First-principles data

tetragonal K2TeO4 (I4/mmm) / PBEsol / E_f -1.44 eV/atom
orthorhombic Ag4PtPd3 (C222) / RPA@r2SCAN / E_f -0.05 eV/atom
triclinic ZnLi2GeTe2Se2 (P1) / r2SCAN / E_f -0.76 eV/atom
trigonal InSrSiH (P3m1) / MACE-MPA-0 (machine-learned potential) / E_f -0.33 eV/atom
monoclinic Ti2GeSi3 (C2) / PBEsol / E_f -0.62 eV/atom
tetragonal GaHf2Ti (P4/mmm) / r2SCAN-L / E_f -0.23 eV/atom
cubic Rb2SeI6 (Fm-3m) / HSE06 / E_f -0.79 eV/atom
monoclinic LaSrI5 (C2/c) / PET-OMat-S (machine-learned potential) / E_f -1.67 eV/atom
monoclinic TlNa2KBrCl3 (Pm) / SCAN (remark: doubtful: it includes the strain energy of another functional's geometry) / E_f -1.82 eV/atom
cubic In2FeMn (Fm-3m) / HSE06 / E_f 0.14 eV/atom
Ca3ZnO4 (Pm) / r2SCAN+D3(BJ)-ATM / E_f -2.72 eV/atom
Ag2Cu3Al2 (C2/m) / HSE06 / E_f -0.12 eV/atom